{"formula": "a-HfO₂ with OH coverage of 6.7 nm⁻²", "case": "surface Hf atom (bonded to 6 O, and to Cl of the adsorbate; 3.2 Å below the adsorbate-free surface's top heavy atom) beside reacted SiMeCl3 (split into CH3Cl2Si (on O) and Cl (on Hf)), surface coverage 0.84 nm⁻²", "xc": "PBEsol ΔSCF on r2SCAN+rVV10 geometries", "remark": "its lab check passed, but had no case like this; one small patch, and a learned potential made the glass; other products may be lower; less sure for a transition metal in a compound", "Hf 4f7/2 binding energy shift relative to the substrate peak [eV]": 0.25}